Task: estimate the r2SCAN + T-matrix and Boltzmann transport result for the Sb vacancy in gallium antimonide (charge state +3, free-carrier scattering neglected) (remark: this method missed its lab check on dopants that give free carriers; the defect's scattering is probably a little low; a lower structure may have been missed; this charge state may not be the stable one).
Answer: lattice thermal conductivity κ_L (300 K, 1e17 defects/cm³) 36.0 W m-1 K-1, 300 K lattice thermal conductivity at a defect density of 1E18 cm-3 33.6 W m-1 K-1, lattice thermal conductivity at 300 K for a defect concentration of 1 × 10¹⁹ cm⁻³ 23.0 W m-1 K-1, lattice contribution to the thermal conductivity at 300 K with 1 × 10²⁰ defects per cm³ 9.41 W m-1 K-1 and lattice thermal conductivity at 300 K for a defect concentration of 1 × 10²¹ cm⁻³ 2.79 W m-1 K-1

Task: estimate the RPBE on r2SCAN geometries result for substitutional indium on an ruthenium site in a-Ru50Zr50 (average over sites) (remark: not checked against measurements; a learned potential made the glass; sites were chosen for an easy hop of the host's atom).
Answer: migration barrier into a neighboring Ru vacancy 0.73 eV

Task: estimate the LC-ωPBE-D3(BJ)/SMD//B3LYP-D4 result for the reaction of the SiGe model cluster Ge(SiH3)2(OH)-SiH3 with OH⁻ and N(CH3)4⁺ in water that breaks the Ge–Si bond (1 M pre-complexed etchant, +3 explicit H2O, associative route) (remark: this method missed its lab check).
Answer: G(reactant complex) − G(separated reactants) at 25 °C 7.1 kJ/mol, ΔG_TS1 referenced to the separate reactants (Ge–O bond making and H transfer, T = 25 °C) 30.1 kJ/mol, Gibbs free energy at 25 °C of adduct intermediate Int1 referenced to the infinitely separated reactants 25.8 kJ/mol, Gibbs free energy change at 25 °C from the separated reactants to the second intermediate, with the bond broken and a new group bonded to the central atom 84.1 kJ/mol, Gibbs free energy of TS3 (H transfer) relative to the separated reactants at 25 °C 92.7 kJ/mol and G(product complex) − G(separated reactants) at 25 °C 0.2 kJ/mol

Task: estimate the DFT (r2SCAN) result for an O atom (neighbours Ga at 1.82 Å (which has 4 O), Ga at 1.91 Å (4 O), Ga at 1.92 Å (4 O); 1.72 Å from the defect) at an O vacancy (charge +2; the missing O was bonded to 2 Ga and 1 Zn; nearest metals Ga at 1.8 Å, Zn at 2.3 Å, Ga at 2.4 Å, Ga at 3.1 Å and Ga at 3.1 Å) in amorphous Ga-Zn mixed oxide with a molar Ga-to-Zn ratio of 2:1 (remark: not checked against measurements; a learned potential made the glass; without the cell's charged background, about 0.2 eV higher per unit of positive charge; with the core hole its sign may differ).
Answer: initial-state O 1s core-level shift (CLS) from the mean O binding energy in the defect-free film 0.92 eV and O 1s binding energy shift in the initial-state approximation, relative to the same atom without the defect 1.17 eV